Calculated properties

crystal & symmetry & case & theory & remark & result \\
\hline
rhombohedral ordered Hf$_{0.5}$Ti$_{0.5}$C (11-20) & No. 166 & d$_{slab}$ = 7.8 Å & DFT (LDA) & - & surface energy σ 4.0 J m-2 \\
monoclinic ordered In$_{0.2}$Ga$_{0.6}$Al$_{0.2}$P$_{0.8}$As$_{0.2}$ & No. 8 & - & DFT (r2SCAN) & - & crystallographic density D$_x$ 4.199 g/cm^3; nearest-neighbor distance averaged over all atoms 2.388 Å; lattice parameter a 13.07 Å; b-axis lattice constant 3.946 Å; unit-cell edge length c 9.664 Å; angle between the a and c axes of the conventional cell 119.3 degrees \\
orthorhombic ordered SnPbS$_{0.5}$SeTe$_{0.5}$ & No. 47 & - & DFT (LDA) & - & highest Γ-point phonon frequency of the simulation cell 189.3 cm⁻¹ \\
half-Heusler MgCuBi & - & neutral Bi vacancy, 24-site supercell & DFT-PBEsol & - & N(E) within ~0.4 eV of E$_F$ 0.278 states/eV per atom \\
trigonal ordered Mg$_{0.5}$Zn$_{0.5}$S$_{0.5}$Se$_{0.5}$ & No. 156 & - & PBEsol+D3(BJ) & - & theoretical band gap 1.7 eV \\
Ti2SiGe & P-6m2 & (010) surface, 7.0 Å film & DFT-PBEsol & - & surface energy σ 1.7 J m-2 \\
hexagonal BaPtSb & No. 187 & substitutional Pb on the Sb site, sublattice concentration 1/8 & DFT-PBEsol & - & lattice parameter a 4.564 Å; unit-cell edge length c 4.851 Å; average distance from the dopant site to its 3 nearest neighbors 2.698 Å; ΔV/V (per-atom volumes) 0.410 % \\
rhombohedral SnSb$_2$Te$_4$ & No. 166 & neutral Te-on-Sn antisite, 28-site supercell & rev-vdW-DF2 & - & theoretical E$_{LUMO}$ − E$_{HOMO}$ 0.000 eV \\
alpha-cristobalite GeO$_2$ (001) & No. 92 & d$_{slab}$ = 9.1 Å & DFT-PBEsol & - & VBM depth below vacuum 8.1 eV \\
cubic YB$_6$ & No. 221 & substitutional La on the Y site, sublattice concentration 1/8 & DFT (r2SCAN) & - & lattice parameter a 4.098 Å; average distance from the dopant site to its 24 nearest neighbors 3.019 Å; ΔV/V (per-atom volumes) 0.593 % \\
Ti3VO8 & Cmmm & Bi substituting for Ti (site 1 of 2), 1 in 6 & DFT-PBEsol & - & net μ$_{spin}$ per cell 0.995 μ_B; maximum atom-resolved spin moment 0.851 μ_B \\
CsI & - & (001) surface slab, around 12 Å in thickness & rSCAN & - & theoretical band gap 4.4 eV \\
HfTa2O6 & P-3m1 & (10-10) surface, 12.6 Å film & DFT (r2SCAN) & - & vacuum work function 3.0 eV \\
orthorhombic W$_3$VS$_8$ & No. 25 & - & r2SCAN+D3(BJ) & - & N(E) within ~0.4 eV of E$_F$ 0.218 states/eV per atom \\
orthorhombic K2PbPCl & Cmmm & - & PW91 & - & theoretical band gap 0.0 eV \\
GeCrTe3 & - & neutral Te-on-Cr antisite in a sheet, 30-atom cell & DFT-PBEsol & - & theoretical maximum gap around the Fermi energy 0.398 eV; theoretical E$_{LUMO}$ − E$_{HOMO}$ 0.000 eV \\
TlBS3 & P21/c & Si substituting for Tl, 12.5% Si & HSEsol & - & theoretical maximum gap around the Fermi energy 1.134 eV; theoretical E$_{LUMO}$ − E$_{HOMO}$ 0.988 eV; net μ$_{spin}$ per cell 1 μ_B; maximum atom-resolved spin moment 0.191 μ_B \\
orthorhombic ordered NiGe$_{0.5}$Si$_{0.5}$ (010) & No. 31 & d$_{slab}$ = 16.0 Å & DFT-PBE & - & surface energy σ 1.7 J m-2 \\
tetragonal TaSiAs & No. 129 & substitutional Hf on the Ta site, sublattice concentration 1/8 & DFT (r2SCAN) & - & N(E) within ~0.4 eV of E$_F$ 0.234 states/eV per atom \\
tetragonal SrC$_2$ & No. 139 & substitutional Y on the Sr site, sublattice concentration 1/8 & SevenNet-0+D3(BJ) (machine-learned potential) & - & ΔE$_{sub}$ -0.4 eV \\
monoclinic Ti$_2$GeO$_6$ & No. 5 & - & DFT-PBEsol & doubtful & volume per atom 17 Å^3/atom \\
Ti5Ge3 & P63/mcm & neutral Ge interstitial, 32-atom cell, Ti-rich & PET-OMAD-S (machine-learned potential) & - & formation enthalpy 1.4 eV \\
cubic ordered Zn$_{0.5}$Cd$_{0.5}$In$_2$O$_4$ & No. 216 & - & WC & doubtful: it includes the strain energy of another functional's geometry & energy of mixing ΔE$_{mix}$ (reference states: CdIn$_2$O$_4$ and ZnIn$_2$O$_4$, both in space group Fd-3m) 10.06 meV per atom \\
orthorhombic WIrO$_4$ (100) & No. 65 & d$_{slab}$ = 9.9 Å & PET-MAD-S 1.6 (machine-learned potential) & - & surface energy σ 2.1 J m-2 \\